When the (101̄) surface of NbV₅C₃ (space group C2/m) is calculated with DFT-r2SCAN, the surface formation energy is 2.93 J m⁻².
We ran DFT-r2SCAN on the (101̄2) surface of BaCaSi (space group P6̄2m) and found that its surface formation energy is 0.65 J m⁻².
When the (111) surface of MoMnC (space group P2/m) is calculated with DFT-r2SCAN, the surface formation energy is 2.40 J m⁻².
When the (303̄1) surface of ScMnSi (space group P6̄2m) is calculated with DFT-r2SCAN, the surface formation energy is 1.80 J m⁻².
When the (21-30) surface of LuRu3B2 (space group P6/mmm) is calculated with DFT-r2SCAN, the surface formation energy is 2.41 J m⁻².
When the (202̄1) surface of MnCoAs (space group P6̄2m) is calculated with DFT-r2SCAN, the surface formation energy is 1.08 J m⁻².
When the (0001) surface of Zr₂Ir₃Pt₃ (space group P6₃/mmc) is calculated with DFT-r2SCAN, the surface formation energy is 2.34 J m⁻².
We ran DFT-r2SCAN on the (111) surface of PrNiGe₃ (space group Cmmm) (no spin) and found that its surface formation energy is 1.15 J m⁻².
We ran DFT-r2SCAN on the (112) surface of Mn₄Rh₃Pt (space group I4/mmm) and found that its surface formation energy is 2.24 J m⁻².
When the (10-12) surface of KLiMg2Sb2 (space group P-3m1) is calculated with DFT-r2SCAN, the surface formation energy is 0.43 J m⁻².
We ran DFT-r2SCAN on the (114) surface of VWB₂ (space group I4₁md) and found that its surface formation energy is 3.49 J m⁻².
When the (151) surface of TiMn₈Ir₅ (space group Cmmm) is calculated with DFT-r2SCAN, the surface formation energy is 2.18 J m⁻².
When the (0001) surface of Al₃CrO₆ (space group P3̄1c) is calculated with r²SCAN+U, the surface formation energy is 1.10 J m⁻².
When the (210) surface of MnCo₂P (space group Fm3̄m) is calculated with DFT-r2SCAN, the surface formation energy is 1.91 J m⁻².
We ran DFT-r2SCAN on the (0001) surface of hexagonal Laves phase TaFe₂ and found that its surface formation energy is 2.89 J m⁻².
We ran DFT-r2SCAN on the (100) surface of GeTcO₄ (space group P2₁/c) and found that its surface formation energy is 1.73 J m⁻².